When CaHf2Ir2 (space group I4/mmm) is calculated with r²SCAN, the distance between nearest iridium atoms is 2.59 angstrom, the nearest-neighbour bond length d(Hf–Ir) is 2.67 angstrom and the nearest-neighbour bond length d(Ca–Ir) is 3.40 angstrom.

We ran r²SCAN on AsCsO8P2 (space group P-3) and found that its ΔHf is -2.06 eV/atom.

When LaS3Y (space group P2_1/m) is calculated with r2SCAN shifted to the HSE06 gap, the calculated E_onset − Eg is 0.93 eV, the threshold energy for direct absorption of 10 per micrometer is 3.45 eV, the direct absorption coefficient at 589 nm is 0.19 per μm and the ideal PCE at 0.5 μm absorber thickness (direct transitions only) is 9.5 %.

We ran r²SCAN on InMg8 (space group I4/mmm) and found that its mean Mg Bader volume is 18.4 Å3 and its mean In Bader volume is 55.2 Å3.

When Rb3Sr2PaTe6 (space group C2/m) is calculated with r2SCAN shifted to the HSE06 gap + spin-orbit coupling, the long-wavelength refractive index is 2.29, the ε∞ is 5.24, the real refractive index (589 nm) is 2.61, the double refraction at long wavelengths is 0.077, the birefringence Δn at 589 nm is 0.170 and the threshold energy for direct absorption of 1 per micrometer is 2.16 eV.

We ran r²SCAN on Br2Na4O (space group I4/mmm) and found that its m*_DOS (electrons) is 0.34 m_0, its NC (300 K) is 5e+18 cm^-3, its energy difference between the first and second conduction bands is 2.34 eV, its hole effective mass is 5.8 m_0, its hole density-of-states effective mass is 12 m_0 and its effective density of states in the valence band at 300 K is 9.9e+20 cm^-3.

We ran r²SCAN on Sc3Zr8 (space group C2/m) and found that its 3d-projected local density of states at the Fermi level per eV per scandium atom is 1.10 and its 4d-projected local density of states at the Fermi level per eV per zirconium atom is 1.34.

When Cl4Tl (space group C2/m) is calculated with r2SCAN+rVV10, the hole density-of-states effective mass is 10 m_0, the effective density of states in the valence band at 300 K is 7.9e+20 cm^-3 and the VB1–VB2 splitting is 0.03 eV.